formula  space group  functional  compression modulus [GPa]
TaNbTe  #99  rVV10  67
Co3Ni  P4/mmm  LDA  268